{"formula": "tetragonal Hf-Ti-Ga compound Hf₂TiGa₂", "sg": "P4/mbm", "xc": "PBEsol+DMFT", "largest persistent d-electron local moment in the paramagnet [μB]": 0.628, "instantaneous d-shell moment (maximum over sites) [μB]": 1.699}
{"formula": "orthorhombic Hf-Pt-Pd compound HfPtPd₂", "sg": "Cmcm", "case": "(001) surface, 9.2 Å slab", "xc": "HSE12s", "remark": "doubtful", "work function φ [eV]": 4.83}
{"formula": "Ni3Fe5", "sg": "Cmmm", "xc": "PET-OMat-S (machine-learned potential)", "V/N [Å³ per atom]": 11.4}
{"formula": "tetragonal Sr-Mg-Zn compound SrMgZn", "sg": "P4/nmm", "case": "(101) surface, 7.9 Å slab", "xc": "r²SCAN+rVV10+SOC", "work function φ [eV]": 3.44}
{"formula": "hexagonal Mn₆Ge₂P", "sg": "P-62m", "case": "(10-10) surface, 5.5 Å slab", "xc": "DFT (PBEsol)", "density of electronic states g(E) within roughly 0.2 eV on either side of the Fermi level [states/eV per atom]": 0.952, "spin polarisation of the electronic states near the Fermi level [%]": 15.47, "maximum local spin moment [μB]": 2.844}
{"formula": "tetragonal Fe-Pt-Pd-Ni compound Fe₆PtPdNi₂", "sg": "P4mm", "case": "(110) surface, 5.6 Å slab", "xc": "DFT (PBEsol)", "remark": "doubtful", "spin polarisation of the electronic states near the Fermi level [%]": -59.12}
{"formula": "tetragonal Cd₄SSeTe₂", "sg": "I-42m", "xc": "DFT (r2SCAN)", "cell parameter a [Å]": 6.301, "lattice parameter c [Å]": 12.50}
{"formula": "Hf2ZrSnSe8", "sg": "P3m1", "case": "Bi substituting for Sn, 1 in 4", "xc": "HSE06+D3(BJ)", "remark": "doubtful", "net magnetic moment of the simulation cell (spin only) [μB]": 0.500, "maximum local spin moment [μB]": 0.051}
{"formula": "tetragonal NaK₂SbO₄", "sg": "I-4", "case": "(100) surface, 6.1 Å slab", "xc": "hybrid DFT (HSE06)", "electron affinity [eV]": 2.45}
{"formula": "černýite (SnCdCu₂S₄)", "case": "Nb-for-Cd substitution, 1 of 4 replaced", "xc": "DFT (PBEsol)", "optical reflectivity at a wavelength of 589 nm [%]": 29.39, "589 nm refractive index": 2.809, "extinction coefficient κ (λ = 589 nm)": 1.185, "193 nm refractive index": 1.972, "extinction coefficient κ (λ = 193 nm)": 1.861}
{"formula": "tetragonal Zr-V-Ru compound ZrV₄Ru₅", "sg": "P4/mmm", "case": "(110) surface, 6.3 Å slab", "xc": "DFT (PBEsol)", "computed band gap [eV]": 0.00}
{"formula": "monoclinic Al₂Ga₈AsPSb₈", "sg": "Cm", "xc": "DFT (r2SCAN)", "average distance between As and its 4 nearest neighbours [Å]": 2.556, "average distance between P and its 4 nearest neighbours [Å]": 2.487}
{"formula": "tetragonal Ca-Y-Ag compound CaY₃Ag₄", "sg": "P4/mmm", "case": "neutral missing Y atom (site 3 of 3), 32-atom simulation cell", "xc": "DFT (PBEsol)", "density of electronic states g(E) within roughly 0.4 eV on either side of the Fermi level [states/eV per atom]": 0.748}
{"formula": "monoclinic Nb₂S (niobium sulfide)", "sg": "C2/m", "case": "Se-for-S substitution (site 1 of 2), 1 of 12 replaced", "xc": "HSE12s", "density of electronic states g(E) within roughly 0.4 eV on either side of the Fermi level [states/eV per atom]": 0.450}
{"formula": "hexagonal BaNiO₃ (barium nickel oxide)", "sg": "P6₃mc", "case": "Mo-for-Ni substitution, 1 of 6 replaced", "xc": "DFT (PBEsol)", "net magnetic moment of the simulation cell (spin only) [μB]": 2, "maximum local spin moment [μB]": 1.331}
{"formula": "Y4FeGa12", "sg": "Im-3m", "case": "neutral Y vacancy, 34-atom cell", "xc": "DFT (r2SCAN)", "remark": "doubtful", "density of electronic states g(E) within roughly 0.4 eV on either side of the Fermi level [states/eV per atom]": 0.348, "net magnetic moment of the simulation cell (spin only) [μB]": 4.173}